When an O atom (in Cl3OW; bonded to W) of reacted WOCl4 (split into Cl3OW (on Ir and O) and Cl (on Ir)) on (2×2) phase of fcc-site O on Ir(111) at 1/4 ML coverage (adsorption density 0.98 nm⁻²) is calculated with r²SCAN+rVV10 (remark: other products may be lower), the internuclear distance of the oxygen-tungsten bond is 1.69 Å and the vertical position with respect to the top non-H surface atom prior to adsorption is 3.3 Å.